Formula; System; Functional; Remark; ¹⁷O quadrupole coupling constant (C_Q) [MHz]
amorphous InGaZnO4 of low density (5.24 g/cm³); O atom (bonded to 2 In and 2 Zn at 2.01 to 2.19 Å), defect-free, quenched sample 6; r²SCAN with semicore states; "such values missed their lab check; a learned potential made the glass; the sign means little, as η is near 1"; -1.77